Computed values

We ran harmonic transition-state theory on optB88-vdW//rev-vdW-DF2 on the reaction CoCp(CO)2* → Co(cyclo[CCHCHCHCH])(CO)2* + H* on Al/Co-terminated CoAl(110) (remark: the same calculation in rev-vdW-DF2 missed its lab check on barriers; it probably has a faster way to split) and found that its log10 of the reverse rate constant in s⁻¹ at 300 °C, per site at unit coverages is 6.8 and its base-10 logarithm of the reactive sticking coefficient at 300 °C is 0.0.
When the abstraction MoBr₄(g) + SiH₃(g) → MoBr₃(g) + SiH₃Br(g) is calculated with transition-state theory with Eckart tunneling on PBE0-D3(BJ)//ωB97X-D3(BJ) (remark: not checked against measurements; in ωB97M-V at 300 °C it's limited by collisions, so only an upper bound; overstated, as the saddle lies below the reactants), the log10 k at 100 °C (high-pressure limit, k in cm³ molecule⁻¹ s⁻¹) is -9.4, the log10 k at 200 °C (high-pressure limit, k in cm³ molecule⁻¹ s⁻¹) is -9.4, the log10 k at 300 °C (high-pressure limit, k in cm³ molecule⁻¹ s⁻¹) is -9.5 and the log10 k at 400 °C (high-pressure limit, k in cm³ molecule⁻¹ s⁻¹) is -9.8.